formula; space group; case; experimental value; functional; remark; static k value
AgNa2BiBr6; R3; -; -; GGA-PBEsol; -; 11.6
KScCdF6; P312; -; -; GGA-PBEsol; -; 6.2
ScZn₂LiSe₄; I4̄2m; P = 1 GPa; -; r²SCAN; -; 8.8
In4AlP4As; Imm2; -; -; GGA-PBEsol; doubtful; 13.8
LiHfIrGe; F-43m; -; -; GGA-PBEsol; -; 26.9
BiInBa; P3m1; -; -; GGA-PBEsol; doubtful; 38.3
Cu₂K₆IBr₃; C2; -; -; GGA-PBEsol; -; 6.4
double perovskite TaScBa₂O₆; -; -; -; GGA-PBEsol; -; 43.2
TiSi₄C₅; I4̄; (001) biaxial strain, ε = +2.4%; -; r²SCAN; -; 13.3
Sn₃S₂BrCl; Cm; -; -; GGA-PBEsol; doubtful; 68.5
RbCsHCl; R3m; -; -; GGA-PBEsol; -; 7.2
Al₃In₂As₃P₂; R3m; (0001) biaxial strain, ε = -1%; -; r²SCAN; -; 11.0
Sr2La2Ag2SeS5; Cm; -; -; GGA-PBEsol; doubtful; 16.6
NaLiBe2Bi2; P-3m1; -; -; r²SCAN; doubtful; 17.2
Sr₃S₂Se; P3̄m1; -; -; GGA-PBEsol; -; 11.5
VCsCl₆; R3̄; -; -; r²SCAN; doubtful; 10.2
InPtZrLi; F4̄3m; -; -; GGA-PBEsol; -; 25.5
Cs₂HOCl; P2₁/m; -; -; r²SCAN+D3(BJ)-ATM; -; 6.9
CaBa₂Na₃P₂As; Amm2; -; -; GGA-PBEsol; doubtful; 21.8
Al₂Se₅; I4/m; (001) biaxial strain, ε = -1%; -; GGA-PBEsol; -; 19.8
Bi₂Si₂O₇; C2/m; P = 6 GPa; -; r²SCAN+D3(BJ)-ATM; -; 15.5
TiZn₆O₈; Fm3̄m; under uniaxial strain of +1.5% in the [111] direction, other dimensions fixed; -; r²SCAN; -; 28.3
VCuAg₂Te₄; P4̄2m; -; -; GGA-PBEsol; doubtful; 11.5
Ga₃AlO₄; C2; -; -; GGA-PBEsol; -; 15.3
VInO₄; I4₁/a; at the lattice parameters of ScVO₄; -; GGA-PBEsol; -; 21.0
Sc2SiGeO7; Cm; -0.75% biaxial strain in the (001) plane; -; r²SCAN; -; 10.7
NaAg3HfS4; P-43m; +3.38% shear strain between [001] and [110]; -; GGA-PBEsol; -; 7.2
Ca₂BaCs₂Se₄; C2/m; -; -; GGA-PBEsol; -; 10.8
Ca₂H₃Br; P3̄m1; -; -; SOGGA; -; 13.7
pyrite-type SiO₂; -; -; SiO2 (amorphous, vitreous silica): static permittivity 4; AM05; -; 14.6
Cu₂BeBrCl₃; Cm; -; -; r²SCAN; -; 5.6
Sn₂SeS₃; R3̄m; -; -; r²SCAN; doubtful; 13.3